CdCs3Tl5 [#63] by r2SCAN+rVV10 => theoretical band-gap energy 0.00 eV
CuLa2O6Ti [#123] by r2SCAN+U => magnetic moment per atom 0.00 μB per atom
cesium hexafluoroantimonate [#148] by PBE => crystallographic density D_x 3.71 g/cm^3, formation energy with respect to competing phases -124 meV per atom, cohesive energy per atom 3.86 eV atom⁻¹
BaBeH4O4 [#108], compare: mixture by RPBE => RPBE equilibrium volume 10.88 Å3/atom, RPBE enthalpy of formation ΔH_f at 0 K -1.600 eV atom⁻¹
Si4YZr3 [#51], compare: mixture by LDA => V_0 (LDA) 17.74 Å3/atom, LDA formation energy -0.970 eV atom⁻¹
Co2InNp2 [#127] by r²SCAN => crystallographic density D_x 12.12 g/cm^3, formation energy with respect to competing phases 50 meV per atom, cohesive energy per atom 4.24 eV atom⁻¹, DOS at the Fermi level 1.00 per eV per atom
LuO8RbW2 [#164] by HSE06 => theoretical smallest direct gap 6.43 eV, crystallographic density D_x 5.18 g/cm^3
BaSe4SnTl2 [#121] by r2SCAN+rVV10 => theoretical band-gap energy 1.08 eV